GdRh2Si2 (space group I4/mmm) by rev-vdW-DF2 → spin moment of Gd 7.00 μB
GdPt (space group Pnma) by HSEsol → spin moment of Gd 7.05 μB